Calculated properties

Formula	Symmetry	Functional	Result	measured
triclinic Mn3MoAs3	No. 2	r²SCAN+rVV10	mass density 6.92 g/cm³; energy above the convex hull of competing phases 25 meV per atom; cohesive energy 4.02 eV atom⁻¹; density of states at the Fermi level 0.36 per eV per atom	-
monoclinic Zn3Sb2P4	No. 4	r²SCAN+rVV10	mass density 4.48 g/cm³; energy above the convex hull of competing phases 56 meV per atom; cohesive energy 2.93 eV atom⁻¹	-
orthorhombic Ca2SBr2	No. 62	r²SCAN+rVV10	mass density 3.52 g/cm³; energy above the convex hull of competing phases 90 meV per atom; cohesive energy 4.38 eV atom⁻¹	-
tetragonal GaBe2Cu2Co2Mn	No. 123	r²SCAN	mass density 7.52 g/cm³; energy above the convex hull of competing phases 70 meV per atom; cohesive energy 4.00 eV atom⁻¹; density of states at the Fermi level 0.25 per eV per atom	-
tetragonal CoSrSb2S5	No. 127	r²SCAN	mass density 4.39 g/cm³; energy above the convex hull of competing phases 215 meV per atom; cohesive energy 3.58 eV atom⁻¹; density of states at the Fermi level 0.23 per eV per atom	-
tetragonal Fe4KN4	No. 87	r²SCAN	mass density 4.91 g/cm³; energy above the convex hull of competing phases 10 meV per atom; cohesive energy 4.46 eV atom⁻¹	-
orthorhombic Ga2CuO4	No. 51	r²SCAN+U	mass density 6.14 g/cm³; energy above the convex hull of competing phases 32 meV per atom	Ga2CuO4 (spinel, Fd-3m): density = 6.17 g/cm³ (X-ray density)
orthorhombic WSi3	No. 51	r²SCAN	mass density 7.14 g/cm³; energy above the convex hull of competing phases 100 meV per atom; cohesive energy 5.63 eV atom⁻¹; density of states at the Fermi level 0.26 per eV per atom	-
monoclinic MoAl2GaTe6	No. 5	r²SCAN+rVV10	mass density 4.99 g/cm³; energy above the convex hull of competing phases 102 meV per atom; cohesive energy 3.49 eV atom⁻¹	-
monoclinic PtY2Se4	No. 11	r²SCAN+rVV10	mass density 7.15 g/cm³; energy above the convex hull of competing phases 13 meV per atom; cohesive energy 5.32 eV atom⁻¹	-
wurtzite AgBr	-	r²SCAN	mass density 5.12 g/cm³; energy above the convex hull of competing phases 30 meV per atom; cohesive energy 2.53 eV atom⁻¹	AgBr (Fm-3m): density = 6.5 g/cm³ (298 K), cohesive energy = 118.7 kcal/mol (298 K)
trigonal Mn2CaN2	No. 164	r²SCAN	mass density 4.68 g/cm³; cohesive energy 4.36 eV atom⁻¹	-